DFT results

AgTaS3 in Cmcm, calculated at 300 K / r²SCAN / median group speed of heat-carrying modes in the direction of poorest heat conduction: 1.2 km/s / median relaxation time τ of the heat carriers in the most thermally resistive direction: 17 ps